* amorphous SiO2 surface carrying 4.1 × 10¹⁴ OH/cm², band of the rock of CH3 bonded to C (mixed with the rock of CH2 bonded to C and O; the 3rd highest in wavenumber of 3 such; one mode per cell) at the reacting site after the step O-H* + SiMe3(OEt) → O-SiMe2(OEt)* + CH4, 1.5 nm² surface cell: r2SCAN+rVV10 (remark: such values missed their lab check in r2SCAN+rVV10; one small patch, and a learned potential made the glass; the product may have lower forms) harmonic wavenumber 805 cm-1, harmonic wavenumber with D in place of H 587 cm-1